r2SCAN+rVV10 predicts that the 8-formula-unit anatase TiO$_2$ cell containing 2 Al_Ti and 2 F_O (lowest-energy configuration found, zero stress) (remark: this method missed its lab check; these methods wrongly put other TiO2 phases below rutile) has an energy relative to the rutile phase of 54.3 meV per formula unit.

rev-vdW-DF2 predicts that CH$_3$C(CH$_2$)CH$_3$ adsorbed on RhAl(110) exposing both Al and Rh atoms (remark: this method missed its lab check on binding energies) has a harmonic free energy of adsorption at 10 Pa (200 °C) of 0.38 eV, a harmonic free energy of adsorption at 10 Pa (300 °C) of 0.64 eV and a harmonic free energy of adsorption at 10 Pa (400 °C) of 0.90 eV.

RPBE//r2SCAN+rVV10 gives the reaction H2(g) + F* → H* + HF(g) (exchange with a surface group; the two bonds swap partners) at a surface Si atom on F-covered Si(111) (1.15 nm² cell) (remark: not checked against measurements) an adsorption energy before reaction (negative if bound) of 0.01 eV, a reaction energy (from the separated reactants to the separated products) of 0.73 eV, a reaction energy (from the separated reactants to the adsorbed products, before desorption) of 0.78 eV and a desorption energy of the gaseous product of -0.05 eV.

HISS gives interstitial H near the interface of Al2O3 on 4H-SiC(0001) (3.7 Å into the amorphous Al2O3 from interface 1, the Si face, (0001), of 4H-SiC against Al2O3, bonded to 1 O at charge +1, bonded to 2 Al at charge -1) (remark: one site in one model; its depth differs with its charge; the same calculation in HSE06 missed its lab check) a transition level above valence band of 4H-SiC (+1/-1) of 2.60 eV.

DFT (PBEsol) predicts that the tetragonal (P42/nmc) phase of Hf$_{0.5}$Zr$_{0.5}$O$_2$ doped with Al on 6.25% of cation sites, with 1.56% of the O sites vacant for charge compensation (polar-phase (111) in-plane lattice, ε$_∥$ = -2%, this phase in its lowest-energy epitaxial orientation, single quasirandom Hf$_{15}$Zr$_{15}$Al$_2$O$_{63}$ supercell) (remark: not checked against measurements; the tetragonal cell is distorted, and is tetragonal only on average) has a theoretical band gap (counting any defect levels) of 3.86 eV.

r2SCAN on r2SCAN+rVV10 geometries predicts that a C atom (in C11H13Hf; bonded to H, 2 C and Hf, and to Ru of the surface; one of 2 alike) of reacted HfCp2Me2 (split into C11H13Hf (on Ru) and CH3 (on Ru)) on bare Ru(0001) (coverage 0.99 per nm²) (remark: other products may be lower) has a Bader charge of C (ground state) of -0.29 e, a Bader charge of C (with the core hole, counting its charge) of -1.28 e, an adsorbate's gain of Bader electrons with the core hole (which overstates the charge transfer) of 0.78 and a range of the initial-state C 1s shifts over the like atoms (highest less lowest) of 0.06 eV.

r2SCAN meta-GGA gives an O atom (bonded to 3 In and 1 Zn; 3.57 Å from the defect) at interstitial H (charge +1; as a hydroxyl; nearest metals In at 2.6 Å, Zn at 2.6 Å, In at 2.7 Å, In at 3.1 Å and In at 3.2 Å) in amorphous In-Zn-O with In:Zn = 2:1 (remark: not checked against measurements; a learned potential made the glass; includes a lasting rearrangement of the glass; without the cell's charged background, about 0.2 eV higher per unit of positive charge; with the core hole its sign may differ) an initial-state O 1s binding-energy shift (relative to its element's mean in the defect-free film) of 0.44 eV and an initial-state O 1s binding-energy shift (relative to the same atom without the defect) of 0.21 eV.

transition-state theory on RPBE with r2SCAN+rVV10's prefactor gives a single Ir adatom at an A step (with a square microfacet), with Ta in every second site of its edge, of Ir(111) (remark: the same calculation in r2SCAN+rVV10 missed its lab check on barriers; the added element's arrangement is assumed) a rate per path of hopping on the terrace (25 °C) of 24000 s⁻¹, a rate per path of hopping on the terrace (100 °C) of 970000 s⁻¹, a rate per path of hopping on the terrace (250 °C) of 6.6e+07 s⁻¹ and a rate per path of hopping on the terrace (400 °C) of 6.8e+08 s⁻¹.

optB88-vdW//r2SCAN+rVV10 predicts that the reaction C6H17N2Si* + H2 → SiMe2(NMe2)2 + H* at a full inhibitor layer of bis(dimethylamino)dimethylsilane (bound by SiMe2(NMe2)2 → SiC6H17N2* + ½ H2; 2.0 per nm²) on bare Mo(110) surface (1.54 nm² surface unit cell) (remark: r2SCAN+rVV10 missed its lab check on layers' densities and losses; a barrierless path may exist; a higher saddle may lie on the way) has a transition-state energy (relative to the separated reactants) of -0.02 eV and a largest barrier from a minimum on the path itself of 1.02 eV.

r2SCAN+rVV10 gives Zn-Hf co-doped wurtzite GaN with 4.17% Zn and 4.17% Hf on the cation sites (unstressed, disorder represented by a single Ga$_{44}$Zn$_2$Hf$_2$N$_{48}$ quasirandom cell) (remark: the same calculation in HSE06 missed its lab check) a theoretical band gap (counting any defect levels) of 2.21 eV.

LAK on r2SCAN geometries gives an O atom (neighbours Ga at 1.82 Å (which has 4 O), Zn at 1.98 Å (5 O), Zn at 2.03 Å (4 O), In at 2.24 Å (6 O); 2.3 Å from the defect) at an O vacancy (charge +2; the missing O was bonded to 2 Ga and 2 Zn; nearest metals Ga at 2.1 Å, Zn at 2.2 Å, Zn at 2.3 Å, Ga at 2.3 Å and In at 3.4 Å) in amorphous InGaZnO4 (cooled at 3 K/ps) (remark: such values missed their lab check; a learned potential made the glass; the sign means little, as η is near 1) a quadrupole coupling C_Q of ¹⁷O of -2.57 MHz and a field-gradient asymmetry η of 0.92.

r2SCAN meta-GGA gives W at the Σ3(111)[1-10] symmetric tilt CTB of fcc Cu (substituted for Cu, areal solute concentration 1.51 atoms/nm²) (remark: the solute's site lies off the boundary plane) a shortest W-Cu distance of 2.56 Å, a Bader charge of the W solute of 0.59 e and an expansion normal to the boundary, relative to the clean one of 0.04 Å.

RPBE//rev-vdW-DF2 gives cyclo[C(CH$_2$CH$_3$)(SiCl$_2$)CHCHCHCH]* + * → cyclo[C(CH$_2$CH$_3$)(SiCl)CHCHCHCH]* + Cl* on NiSi(111) (Ni/Si-terminated) (remark: not checked against measurements; the surface itself rearranges) a reaction energy (each species adsorbed separately) of -0.59 eV.

r2SCAN+rVV10//rev-vdW-DF2 gives the reaction between adsorbed cyclopentadienyl and an adsorbed oxygen atom on rhodium (211) giving cyclo[CCHCHCHCH] and OH (both adsorbed) (remark: not checked against measurements; the slab's lower magnetic state isn't used) a reaction energy (each species adsorbed separately) of -0.21 eV.

r2SCAN+rVV10 gives Cu_2 cluster on TiN(111) with NH at 100% of the next-layer N sites (minimum-energy surface-parallel geometry) (remark: an idealized termination) a shortest Cu-Cu distance within the cluster of 2.55 Å, a shortest distance to a surface N atom of 1.90 Å, a net Bader charge on the cluster of 1.04 e, a net Hirshfeld spin moment on the cluster of 0.0 μB and an adhesion energy against the free cluster frozen in this shape (positive if bound) of 2.40 eV.

LAK on r2SCAN geometries predicts that an O atom (bonded to 2 Ga and 1 Zn; 2.61 Å from the defect) at an O vacancy holding one H (charge +1; as H on metal; the missing O was bonded to 3 In and 1 Ga; nearest metals Ga at 1.9 Å, In at 2.2 Å, In at 2.4 Å, In at 2.5 Å and Ga at 3.4 Å) in amorphous In-Ga-Zn oxide (In:Ga:Zn = 2:1:2) (remark: such values missed their lab check; a learned potential made the glass) has a quadrupole coupling C_Q of ¹⁷O of 3.90 MHz.